DFT results

At the r2SCAN level, a Zn atom (bonded to 4 O; to 3 O without the defect; 3.67 Å from the defect) at an O vacancy (charge +2; the missing O was bonded to 2 In, 1 Ga and 1 Zn; nearest metals Ga at 2.2 Å, In at 2.3 Å, In at 2.6 Å, Zn at 3.7 Å and Zn at 3.7 Å) in low-density a-InGaZnO4 model with ρ = 5.53 g·cm⁻³ (remark: such values missed their lab check; a learned potential made the glass; includes a lasting rearrangement of the glass) shows a quadrupole coupling C_Q of ⁶⁷Zn of -31.1 MHz and a field-gradient asymmetry η of 0.65.